Simulation summary

crystal  space group  measured  method  formation energy [eV/atom]
Pt2Mo-type MoNi2  -  -  DFT-r2SCAN  0.0
orthorhombic MgNi6In6 intermetallic  Immm  -  DFT-r2SCAN  -0.2
triclinic C13H15NO3  P-1  -  r²SCAN+rVV10  -0.2
monoclinic Zr6TiIn5 intermetallic  P2/m  -  DFT-r2SCAN  -0.4
monoclinic La2AuAl2 intermetallic  C2/m  -  DFT-r2SCAN  -0.6
orthorhombic Y3In11 intermetallic  Immm  -  DFT-r2SCAN  -0.3
VWIr3  P-1  -  DFT-r2SCAN  -0.4
orthorhombic calcium silver tantalum sulfide CaAgTaS4  Cmcm  -  r²SCAN+rVV10  -1.2
tetragonal MgNiZn intermetallic  I4mm  -  DFT-r2SCAN  -0.2
tetragonal lanthanum palladium gallium antimonide La2Pd4Ga3Sb  P-4m2  -  DFT-r2SCAN  -0.9
hexagonal Hf3Zr3NiBi2 intermetallic  P-62m  -  DFT-r2SCAN  -0.4
monoclinic neodymium iodate  P2_1/c  Nd(IO3)3 (phase not stated): formation enthalpy -1.11 eV/atom (298 K)  DFT-r2SCAN  -1.0
cubic Mn24Al5 intermetallic  I-43m  -  DFT-r2SCAN  -0.1
monoclinic Ca3Zn2Ga4 intermetallic  C2/m  -  DFT-r2SCAN  -0.5
LaAgGa2  Pnma  -  DFT-r2SCAN  -0.6
hexagonal titanium nickel phosphide Ti2Ni12P7  P-6  -  DFT-r2SCAN  -0.7